Simulation summary

Calculations on a shorted capacitor of tetragonal (P4mm) PbZr0.5Ti0.5O3 (001) between Ru(0001) electrodes (11 cation planes thick, ending in PbO, ordered alloy, hcp Ru strained to fit the film, single domain) with LDA on r²SCAN+rVV10 geometries (remark: not checked against measurements; an interface reacted) yield an out-of-plane E-field in the film (negative if depolarizing) of 2.6 MV/cm.

With HISS, we obtain for a Si dangling bond (backed by two Si and one Ge, a centre of the Pb family) near the interface of SiO₂ on Si₀.₅Ge₀.₅(001) pseudomorphic to Si (0.9 Å into the Si0.5Ge0.5 from interface 1, total charge 0, reaction: Si-H + HF → Si-F + H2) (remark: one path at one site in one model; the products have a lower arrangement; not checked against measurements) an E_FS relative to isolated neutral passivated site + HF(g) of -0.58 eV.

With ωB97X-D3(BJ), we obtain for the gas-phase proton-transfer reaction Ga(CH₃)₃ + PH₃ → Ga(CH₃)₂(PH₂) + CH₄ a molar activation entropy from infinitely separated reactants along the singlet reaction path at 1 bar and 298 K of -150.3 J/(mol K) and a ZPE(TS) − ΣZPE(isolated reactants) for the singlet path of 2.8 kJ mol⁻¹.

With DFT-PBEsol, we obtain for the band of the bend of CH bonded to two C and Ru (mixed with the C-C stretch of CH bonded to two C and Ru; the 2nd highest in wavenumber of 7 such; 2 modes per cell) at the reacting site after the step RuCp2 → Ru(C5H5)* + C5H5* on clean Ru(0001) (cell area 1.0 nm²) (remark: such values missed their lab check in r2SCAN+rVV10; the product may have lower forms) a harmonic freq. (intensity-weighted avg.) of 1316 cm^-1.